Calculated properties

According to rSCAN, neutral Al on the Ga site (AlGa) in AlGaS3 in R32, No. 155 (vs. pure elements, 40 atoms/cell) (remark: doubtful: it includes the strain energy of another functional's geometry) has a formation energy of -1.43 eV. According to LDA, BaAlSiF in P4/nmm (remark: doubtful: it includes the strain energy of another functional's geometry) has an enthalpy of formation of -1.77 eV atom⁻¹.